Simulation summary

the reaction Ni(CH2CHCH2)(Cp)* → Ni(cyclo[CCHCHCHCH])(CH2CHCH2)* + H* on Ni/Si-terminated NiSi(111) precovered with 5.2 Cl per nm², 1.16 nm² cell by optB88-vdW//rev-vdW-DF2 (remark: the same calculation in rev-vdW-DF2 missed its lab check on clean surfaces' barriers; the layer rearranges into a higher form than its reference, and a lower one may exist; the search may have missed a lower arrangement of the layer) -> Ea from the adsorbed reactant 1.16 eV, ETS − E(gas-phase reactant) 0.30 eV
H substituting for one Si atom at a depth of 0.5 Å in Si-terminated tetragonal MoSi2(112), H sits at the side of the vacancy, whose formation is included by RPBE on rescaled rev-vdW-DF2 geometries (remark: the same calculation in rev-vdW-DF2 missed its lab check on pure metals) -> substitution energy of H for Si, H from gaseous ½ H2, Si returned to solid Si 0.88 eV, E_seg (vs. equivalent site 4.4 Å deep, negative when this site is preferred) -1.56 eV
amorphous form of Ga2O3, Ga atom (neighbours O at 1.82, 1.85, 1.88 and 1.88 Å; nearest metal Ga at 2.90 Å; 3.18 Å from the defect) at an O vacancy with one H 2.5 Å away (charge 0; as H on metal; the missing O was bonded to 3 Ga; the metals nearest to the vacant site are Ga at 1.8 Å, Ga at 1.8 Å, Ga at 2.5 Å, Ga at 3.1 Å and Ga at 3.4 Å) by DFT-r2SCAN (remark: not checked against measurements; a learned potential made the glass; this method's Ga and In couplings were 30 to 70% too small in two measured radicals; the isotropic part lacks core polarization; this form is never the stable one in HSE06) -> ⁶⁹Ga isotropic hyperfine coupling constant 94.0 MHz, ⁶⁹Ga principal hyperfine coupling (smallest in magnitude) 90.0 MHz, intermediate-magnitude principal value of the ⁶⁹Ga hyperfine tensor 90.0 MHz, largest-magnitude principal value of the ⁶⁹Ga hyperfine tensor 102 MHz
Ga dangling bond with three N back-bonds plus an added Cl atom near the interface between SiO2 and the polar faces of Al0.25Ga0.75N, 0.5 Å into the Al0.25Ga0.75N from interface 1, the metal face, (0001), of Al0.25Ga0.75N against SiO2 by DFT-r2SCAN (remark: one site in one model; the site was built around H, so may be tight; a lower structure may be missing; the passivant also bonds to other atoms; not checked against measurements) -> energy required to remove the Cl atom to a free neutral atom at fixed defect charge 0 4.57 eV, chlorine binding energy referenced to the free atom (Fermi energy at the Al0.25Ga0.75N valence-band maximum, positive if favourable) 2.12 eV, chlorine binding energy referenced to the isolated atom (Fermi energy at the center of the Al0.25Ga0.75N bandgap, positive if favorable) 3.57 eV, Cl binding energy Eb (free-atom reference, positive if bound, EF at the Al0.25Ga0.75N CBM) 4.57 eV
interstitial Sr atom in organosilicate glass (SiCOH) with one methyl per three Si atoms, charge 0, mean over cells' lowest sites by DFT-r2SCAN (remark: the glass is a bond-switching model) -> Bader charge on the Sr atom 1.69 e, total spin moment of the cell 0.0 μ_B
gas-phase dissociation Se(NEtMe)2 → Se(NEtMe) + NEtMe by CCSD(T)//ωB97X-D3(BJ) (remark: not checked against measurements) -> bond dissociation energy at 0 K 1.87 eV
[Ce(H3SiO4)(OH)(H2O)6]²⁺ in aqueous solution, square antiprismatic, singlet, ligand bound by 1 O, protonated at O ×3; ligand, in any protonation state: silicate by B3LYP-D4/C-PCM with no outer waters -> largest harmonic vibrational wave number ν̃ 3831 cm^-1
clean (110)-oriented RuAl surface, C atom (bonded to H, 2 C and Mg; one of 2 alike) of intact adsorbed MgCp2, coverage 1.00 per nm² by r2SCAN+rVV10 (remark: partly dissociated, with a bond stretched by over 18%; at best metastable, as a reacted form is lower) -> bond distance R(C–H) 1.09 Å, C–C bond length 1.42 Å, bond distance R(C–Mg) 2.40 Å, height relative to the topmost heavy atom of the surface before adsorption 3.6 Å
CH3CH2OH* → CH3CHOH* + H* on acac-precovered Ir(111) (3.1 acac/nm²), 1.61 nm² cell, acac: acetylacetonate by r2SCAN+rVV10//rev-vdW-DF2 (remark: the same calculation in rev-vdW-DF2 missed its lab check on clean surfaces' barriers; the layer has a lower arrangement that the search missed; the search may have missed a lower arrangement of the layer; the clean surface's cell may differ in width) -> transition-state energy relative to that on the clean surface, both referenced to the gas phase 0.53 eV
a-In–Ga–Zn–O with cation ratio In:Ga:Zn = 4:2:3, H atom (neighbours Zn at 1.61 Å (which has 4 O), In at 2.05 Å (5 O); nearest O at 2.49 and 2.54 Å) at an O vacancy with one H 3.5 Å away (charge -1; as H on metal; the missing O was bonded to 3 In and 1 Zn; the metals nearest to the vacant site are In at 1.9 Å, In at 2.2 Å, In at 2.2 Å, In at 2.4 Å and Zn at 2.9 Å) by HSE06 on r2SCAN geometries (remark: such values missed their lab check, which had only other elements; a learned potential made the glass; it may ionize in a larger cell; metals trap two of the electrons, and in HSE06 such forms are almost never as stable as charge +1) -> C_Q(²H) 0.066 MHz, asymmetry parameter of the nuclear quadrupole interaction 0.12
Si3H8* dissociation to SiH3SiHSiH3* + H* on the (100) face of Ni-terminated δ-Ni2Si, axes chosen so that b < a < c, carrying 13.4 Si per nm², 1.05 nm² cell by r2SCAN+rVV10//rev-vdW-DF2 (remark: the same calculation in rev-vdW-DF2 missed its lab check on clean surfaces' barriers) -> Ea from the adsorbed reactant 0.31 eV, ETS − E(gas-phase reactant) -0.28 eV
antipolar Pbca phase of Hf0.5Zr0.5O2 with Y and P substituted on 3.12% and 3.12% of the cation sites, respectively, stress-free, one quasi-random Hf15Zr15YPO64 cell by DFT-PBEsol (remark: not checked against measurements) -> E − E_Pca2_1 1.3 meV per formula unit
amorphous GeSe network, reaction Ge-Ge + HCl → Ge-Cl + H-Ge of one molecule with one Ge-Ge bond, lowest found in a search over such bonds by r2SCAN+rVV10 (remark: barely checked against measurements; a learned potential made the glass; probably about 0.2 eV too low, to judge by coupled cluster on molecules; the molecule may have easier ways to react; the attacked bond doesn't fully break) -> saddle-point energy (isolated molecule + pristine glass taken as zero) 0.70 eV
w-aluminium nitride, scandium-vacancy pair (Sc_Al–V_Al), charge -2, spin 1/2, about C1 symmetry, nucleus: N with 3 Al at 1.87 to 1.89 Å, with the most spin by PBEsol on HSE06 geometries -> isotropic hyperfine parameter A_iso of ¹⁴N 19.0 MHz, nitrogen-14 anisotropic hyperfine parameter (A∥ − a)/2 28.0 MHz, CQ(¹⁴N) 3.88 MHz, spin density integrated over the atom's Voronoi cell 0.624 electrons
a-InZnO (In:Zn = 1:2), O atom (neighbours Zn at 1.90 Å (which has 4 O), Zn at 1.94 Å (4 O), Zn at 1.98 Å (4 O), Zn at 1.98 Å (4 O)), defect-free, quenched sample 5, 1 eV broadening, energy scale calibrated to ZnO's measured peak by LAK with a full core hole on r2SCAN geometries (remark: such values missed their lab check; a learned potential made the glass) -> photon energy at which the O K-edge absorption cross section first reaches 0.25 Mb 532.20 eV, center of gravity of the O K-edge absorption from 528 to 548 eV 538.54 eV, O K-edge XAS peak position (only peak) 536.9 eV
hydroxylated α-Al2O3(0001), with 15.3 bridging OH per nm², C atom (in a molecule with no bond to the surface; bonded to 3 H and Si; one of 3 alike) of intact adsorbed SiMe3(OMe), coverage 0.73 per nm² by PBEsol ΔSCF on r2SCAN+rVV10 geometries (remark: not checked against measurements) -> C 1s CLS relative to the C bound to 3 H and Si in gas-phase SiMe3(OMe) -0.83 eV
Mo(110)/w-Al0.67Sc0.33N(0001)/Mo(110) capacitor in short circuit, 8 cation planes thick, ordered alloy with zigzag chains of the rarer cation, bcc Mo strained to fit the film, single domain, with Si in place of all the outermost cations at its top interface, at the top electrode by LDA on r2SCAN+rVV10 geometries (remark: the same calculation in r2SCAN+rVV10 missed its lab check; an interface reacted; includes any change in the interface's bonding) -> electron barrier change ΔΦn upon polarization switching (away from the electrode minus toward it) -1.16 eV
α-cristobalite SiO2(101) slab bearing 4.9 single silanols (≡Si-OH) per square nanometer of surface, band of the antisymmetric C-H stretch of CH3 bonded to C (2 modes per cell) at the reacting site after the step O-SiMe3* + ZnEt2 → O-ZnEt* + SiMe3Et (earlier: SiMe3(NMe2) binds at O-H and loses NMe2 as HNMe2), 1.6 nm² cell by rev-vdW-DF2 (remark: not checked against measurements; the product may have lower forms) -> IR intensity per cell with the field normal to the surface 17 km/mol
polar Pca2₁ ZrO2 with cation-site fractions of 6.25% Sc and 6.25% V, stress-free, one quasi-random Zr28Sc2V2O64 cell, uniform polarization reversal with oxygen crossing the cation planes, through Pbcm by HSE06 on r2SCAN+rVV10 geometries (remark: not checked against measurements) -> polarization reversal barrier 148.5 meV per formula unit
bilayer of GaSe-type Ga2SSe (S-Ga-Ga-Se from the bottom) on GaSe sliding from AbbA BccB to AbbA CaaC stacking, sites lettered from the bottom, anions in capitals, strained to a common lattice by rev-vdW-DF2 (remark: not checked against measurements; sensitive to the choice of valence shells) -> interlayer binding energy (in AbbA BccB stacking) 15.57 meV/Å², sliding barrier (out of AbbA BccB stacking) 15.95 meV per unit cell, sliding barrier per area (out of AbbA BccB stacking) 1.320 meV/Å², sliding barrier (out of AbbA CaaC stacking) 13.20 meV per unit cell, peak interlayer shear stress (out of AbbA BccB stacking) 303 MPa
near-interfacial In DB backed by one O and two As in the Al2O3/InAs(001) heterostructure (In-terminated substrate), 0.7 Å into the InAs from interface 2, the lower cation-terminated (001) face of InAs against Al2O3, total charge 0, reaction: among the atoms of In• + HF, a step that breaks In-As and F-H and forms In-O, In-H and Al-F by HISS (remark: one path at one site in one model; a more direct path may be much lower; not checked against measurements) -> energy of the transition state with respect to the neutral dangling bond plus free HF 1.19 eV
second intermediate in Ge–O bond cleavage of Ge(OH)-OGeOH (GeO cluster model) by HF in water, 3 further explicit waters, etchant at 1 mol/L, associative path; at this point: adduct by ωB97M-V/SMD//B3LYP-D4 -> Wiberg bond index of the Ge–O bond to the leaving group 0.71, central Ge atomic charge (IAO) 0.86 e, q_IAO(leaving O) -0.93 e, Wiberg bond index of the newly formed Ge–F bond 0.50
4H-carborundum (space group P63mc), chlorine-fluorine pair (Cl_C–F_i), 4H polytype, charge -1, spin 1/2, on the hexagonal site of C, about C1 symmetry, nucleus: C with 4 Si at 1.87 to 1.89 Å, 4.39 Å from the atom with the most spin by r2SCAN on HSE06 geometries (remark: in a test radical the isotropic part was over 25% off the all-electron value) -> isotropic ¹³C hyperfine coupling constant 20.4 MHz, dipolar part of the ¹³C hyperfine interaction, (A∥ − A_iso)/2 1.56 MHz
aqueous [MoO(C2H4NO2)(OH)2(H2O)], distorted octahedral, doublet, ligand bound by 1 amine N and 1 carboxyl O; ligand, in any protonation state: glycinate by B3LYP-D4/C-PCM with no outer waters -> d(O–H) of the most positively charged hydrogen 0.973 Å, zero-point energy (ZPE) 329.6 kJ mol⁻¹, molybdenum coordination number (CN) 6
Si(OH)3-NHSiH3 + H2O reaction in aqueous solution (Si–N cleavage, silicon nitride cluster model), 4 further explicit waters, in pure water, associative path by ωB97M-V/SMD//B3LYP-D4 (remark: this method missed its lab check; ωB97M-V's Si-N barriers are far below those from measured etch rates) -> overall free-energy barrier ΔG‡ (25 °C, largest climb from the reactants or any earlier minimum) 87.9 kJ mol⁻¹, log10 of the Eyring rate constant per bond (s⁻¹) in pure water at 25 °C -2.6
hafnium zirconate (HfZrO4) (space group Pc), fluorine-lanthanum pair (F_O–La_Hf), polar orthorhombic phase, Hf and Zr in alternate (001) planes, charge +1, spin 1/2, on the O site with 1 Hf and 2 Zr at a mean 2.11 Å, about C1 symmetry, nucleus: Zr with 7 O at 2.01 to 2.35 Å, 2.11 Å from the atom with the most spin by r2SCAN on HSE06 geometries (remark: a lower, rearranged state exists; the isotropic part is numerically unsure by about 3 MHz; the isotropic part lacks core polarization; in a test radical the isotropic part was over 25% off the all-electron value) -> a_iso(⁹¹Zr) 11.7 MHz
reaction Zr(CH3)(Cp)* → Zr(Cp)* + CH3* on Al-terminated D023-ZrAl3(110) by optB88-vdW//rev-vdW-DF2 (remark: the same calculation in rev-vdW-DF2 missed its lab check) -> Ea from the adsorbed reactant 0.44 eV
monoclinic HfO2(-111) hydroxylated to 2.3 bridged and 2.3 terminal OH groups/nm², surface Hf atom (bonded to 6 O, and to F of the adsorbate; 1.6 Å below the adsorbate-free surface's top heavy atom) beside intact adsorbed SiMe3F, coverage 0.76 per nm² by r2SCAN ΔSCF on r2SCAN+rVV10 geometries (remark: its lab check passed, but had no case like this; its calibration, in a metal, may not carry over; at best metastable, as a reacted form is lower; less sure for a transition metal in a compound) -> Hf 4f7/2 BE (vs. E_vac of the adsorbate-free surface, one-point calibration to experiment) 21.69 eV
wurtzite AlN with Li on 4.17% of the cation sites and Hf on 8.33% of the cation sites, stress-free, one quasi-random Al42Hf4Li2N48 cell, uniform polarization reversal through the layered hexagonal structure by DFT-r2SCAN (remark: the same calculation in r2SCAN+rVV10 missed its lab check; real films switch at far lower fields) -> intrinsic Ec from the steepest slope of the path (forward) 23.4 MV/cm, intrinsic coercive field from the maximum slope of the switching path, backward 23.2 MV/cm
reaction PtCl2(CO)2* → PtCl2(CO)* + CO* on Si-terminated PtSi(011) (axes b < a < c) precovered with 2.5 H per nm², 1.58 nm² cell by harmonic transition-state theory on optB88-vdW//rev-vdW-DF2 (remark: the same calculation in rev-vdW-DF2 missed its lab check on clean surfaces' barriers; a lower path, on which other bonds change too, may exist; any barrier to entering the layer is left out; may be too fast, as any rise to the separated fragments isn't counted) -> log₁₀ of the reaction probability per gas-surface collision at 300 °C, without blocking by the layer 0.0
substitutional P at a Si site of the coincidence interface joining Si-terminated NiSi2(111) to Ti-terminated TiN(111), one solute atom per 0.88 nm², matched at 7:12 surface cells, rotated by 10.9°, TiN strained by -2.8% and -2.8% by DFT-r2SCAN (remark: not checked against measurements; an idealized interface, with no sites tried inside the TiN) -> E_seg,min (from a substitutional site in bulk NiSi2, negative if bound) -0.92 eV
the reaction SiH4* → SiH3* + H* on Mo(321) precovered with 1.8 acac per nm², 1.67 nm² cell, acac: acetylacetonate by harmonic transition-state theory on RPBE//rev-vdW-DF2 (remark: the layer has a lower arrangement that the search missed) -> log10 of the reverse rate coefficient in s⁻¹ per surface site at 300 °C, for unit coverages of the reacting species -1.5, log₁₀ of the reaction probability per gas-surface collision at 300 °C, without blocking by the layer 0.0